We ran r2SCAN+rVV10 on Ge3SbTe6 (space group P2_1/m, #11) and found that its E_form is 0.02 eV atom⁻¹.